Computed values

[phonons alone in PBEsol, with the spins held in order, at 300 K] FeNi9 (P4/m): resistivity due to electron-phonon scattering at 300 K = 2.01 μΩ cm, electron mean free path due to electron-phonon scattering at 300 K = 71.5 nm
[phonons alone in PBEsol, with the spins held in order, at 300 K] Mn3Co3Ge2P (P-62m): resistivity due to electron-phonon scattering at 300 K = 46.69 μΩ cm, electron mean free path due to electron-phonon scattering at 300 K = 10.0 nm
[the Boltzmann equation for a metal (on r2SCAN's electron-phonon coupling, with PBEsol's spin-orbit correction)] Hf4B2BiS (P-6m2), spin-orbit: if heavy: resistivity due to electron-phonon scattering at 300 K = 33.12 μΩ cm, r2SCAN electron-phonon resistivity at 300 K in the lowest-resistivity direction, including any SOC correction = 25.23 μΩ cm, maximum-to-minimum directional resistivity ratio from r2SCAN with any spin-orbit coupling correction = 3.51, electron mean free path λ at 300 K (r2SCAN, with any SOC correction) = 7.1 nm, r2SCAN Drude scattering time τ of electrons at 300 K, including any SOC correction = 13.2 fs, r2SCAN resistivity of a square wire of width 8 nm at 300 K, including any spin-orbit correction = 39.7 μΩ cm
[phonons alone in PBEsol, with the spins held in order, at 300 K] MnCo6Ni (Fm-3m): resistivity due to electron-phonon scattering at 300 K = 19.53 μΩ cm, electron mean free path due to electron-phonon scattering at 300 K = 5.2 nm
[phonons alone in PBEsol, with the spins held in order, at 300 K] Mn2Co (I4/mmm) (remark: relaxed again to a volume 11% smaller than its try's): resistivity due to electron-phonon scattering at 300 K = 23.71 μΩ cm, electron mean free path due to electron-phonon scattering at 300 K = 20.4 nm